Computed values

## GaN with a La0.8Zr0.2O1.6 overlayer
dielectric-dependent PBE0 results
remark: a learned potential made the glass
computed electronic band gap of the insulating layer: 5.47 eV

## GaN with an Al2Hf2O7 overlayer
dielectric-dependent PBE0 results
remark: a learned potential made the glass
computed electronic band gap of the insulating layer: 6.64 eV